Simulation summary

Q: What does MACE-MPA-0 (machine-learned potential) give for CdTiTeO6 (P312) (remark: without LO-TO splitting)?
A: The highest phonon wavenumber at q = 0 (without LO–TO splitting) is 666 cm⁻¹.

Task: estimate the r²SCAN+D3(BJ)-ATM result for BaCdLa2O5 (Immm) (remark: without LO-TO splitting).
Answer: highest phonon wavenumber at q = 0 (without LO–TO splitting) 762 cm⁻¹

Q: What does r²SCAN give for Sr2Au (Fm-3m) (remark: without LO-TO splitting)?
A: The highest phonon wavenumber at q = 0 (without LO–TO splitting) is 124 cm⁻¹.

Task: estimate the r²SCAN result for Cs2MgTiTe4 (I-42m) (remark: without LO-TO splitting).
Answer: highest phonon wavenumber at q = 0 (without LO–TO splitting) 291 cm⁻¹

Task: estimate the HSE result for Fe2IrZn (P4/mmm) (remark: without LO-TO splitting).
Answer: highest phonon wavenumber at q = 0 (without LO–TO splitting) 268 cm⁻¹

Task: estimate the PET-OMAD-S (machine-learned potential) result for L12 YTl3 (remark: without LO-TO splitting).
Answer: highest phonon wavenumber at q = 0 (without LO–TO splitting) 124 cm⁻¹

Q: What does HSE give for MnRh2Al3 (P4/mmm) (+0.75% biaxial strain in the (001) plane) (remark: without LO-TO splitting)?
A: The highest phonon wavenumber at q = 0 (without LO–TO splitting) is 390 cm⁻¹.

Task: estimate the SevenNet-0 (machine-learned potential) result for Mn2Fe2Ni (I4mm) (remark: without LO-TO splitting).
Answer: highest phonon wavenumber at q = 0 (without LO–TO splitting) 412 cm⁻¹

Q: What does SG4 give for TiMoN (P4/nmm) (on the lattice of HfMoN) (remark: without LO-TO splitting)?
A: The highest phonon wavenumber at q = 0 (without LO–TO splitting) is 556 cm⁻¹.

Q: What does HSE give for Au3Hg2 (I4/mmm) (remark: without LO-TO splitting)?
A: The highest phonon wavenumber at q = 0 (without LO–TO splitting) is 116 cm⁻¹.

Q: What does EAM (force field) give for TiCu5 (Cmmm) (remark: doubtful: it relaxed to a cell whose proportions differ from the given one's by over 8%; without LO-TO splitting)?
A: The highest phonon wavenumber at q = 0 (without LO–TO splitting) is 280 cm⁻¹.

Q: What does GGA-PBEsol give for MgIn3O (Pm-3m) (remark: without LO-TO splitting)?
A: The highest phonon wavenumber at q = 0 (without LO–TO splitting) is 141 cm⁻¹.

Task: estimate the r²SCAN result for CsIrTe2 (R-3m) (+1.5% uniaxial strain along [0001]) (remark: without LO-TO splitting).
Answer: highest phonon wavenumber at q = 0 (without LO–TO splitting) 172 cm⁻¹

Q: What does r²SCAN give for chalcopyrite magnesium silicon arsenide (I-42d) (-3% biaxial strain in the (110) plane) (remark: without LO-TO splitting)?
A: The highest phonon wavenumber at q = 0 (without LO–TO splitting) is 413 cm⁻¹.

Q: What does PET-OMat-S (machine-learned potential) give for Cd3ZnTe3S (Pmm2) (+2% uniaxial strain along [001], other dimensions held) (remark: without LO-TO splitting)?
A: The highest phonon wavenumber at q = 0 (without LO–TO splitting) is 233 cm⁻¹.

Q: What does MACE-MPA-0 (machine-learned potential) give for Nb2S5 (C2/c) (remark: without LO-TO splitting)?
A: The highest phonon wavenumber at q = 0 (without LO–TO splitting) is 359 cm⁻¹.